According to vdW-DF3-opt1, a (101)-oriented KRh₂P₂ surface (space group #139) (3.7 Å slab) has a work function of 4.40 eV.
At the HISS level, chalcopyrite zinc germanium diarsenide shows a calculated widest gap near the Fermi level of 1.507 eV and a calculated gap between filled and empty levels of 1.507 eV. Experimentally, it has a band gap of 1.15 eV (chalcopyrite, at Γ).
At the PBEsol level, a (001)-oriented cristobalite-type germanium oxide surface (space group #92) (7.2 Å slab) shows a calculated band gap of 2.19 eV. As measured, bulk GeO2 (rutile, P42/mnm) has a band gap of 4.68 eV.
At the HSE06 level, a (100)-oriented Rh₅Ge₃ surface (space group #55) (10.8 Å slab) (remark: doubtful: it includes the strain energy of another functional's geometry) shows a surface energy of 1.67 J/m2.